First-principles data

Within DFT-LDA, a neutral P vacancy (V_P) (site 4 of 4) in ordered In₀.₅Ga₀.₅P (P4̄m2) (vs. pure elements, 32 atoms/cell) (remark: doubtful: it includes the strain energy of another functional's geometry) is found to have an E_f of 3.15 eV.